aluminum nitride (AlN), complex of substitutional oxygen on the nitrogen site and substitutional beryllium on the aluminum site, defect charge 0, Cs point symmetry / PBEsol at r2SCAN's lattice / interatomic distance d_Be–N from the defect Be, averaged over 3 adjacent N atoms: 1.722 Å / interatomic distance d_O–Al from the defect O, averaged over 3 adjacent Al atoms: 1.861 Å